{"formula": "calcium manganese diphosphate", "sg": "P-1", "xc": "r²SCAN+U shifted to the HSE06 gap", "refractive index at 589 nm nearly normal to the ac plane": 1.68, "index of refraction at 589 nm along a principal axis tilted 4° from a": 1.69, "refractive index n for 589 nm light polarised at 9° to the c axis": 1.70}
{"formula": "Rb4Te2S5", "sg": "Cm", "xc": "r²SCAN+rVV10 shifted to the HSE06 gap", "long-wavelength index of refraction": 2.02, "ε_∞": 4.09, "refractive index at 589 nm": 2.14, "Δn (long-wavelength limit)": 0.286, "birefringence Δn at 589 nm": 0.335, "threshold energy for direct absorption of 1 per micrometer [eV]": 2.38}
{"formula": "Ba2Pd2Al3 intermetallic", "sg": "C2/m", "xc": "DFT-r2SCAN", "single-crystal elastic constant C44 [GPa]": 48.1, "single-crystal elastic constant C55 [GPa]": 24.9, "single-crystal elastic constant C66 [GPa]": 14.5, "single-crystal elastic constant C15 [GPa]": -13.0, "single-crystal elastic constant C25 [GPa]": 0.4, "single-crystal elastic constant C35 [GPa]": 19.5}
{"formula": "Ca4RhAu intermetallic", "sg": "P4/mmm", "xc": "DFT-r2SCAN", "plasma frequency [eV]": 2.69, "Fermi velocity v_F (rms) [×10⁵ m/s]": 5.02, "λ × ρ_0 [×10⁻¹⁶ Ω m²]": 34.5, "smallest principal plasma frequency [eV]": 2.58, "largest intraband plasma frequency [eV]": 2.75, "ρλ along the most favorable axis [×10⁻¹⁶ Ω m²]": 33.0}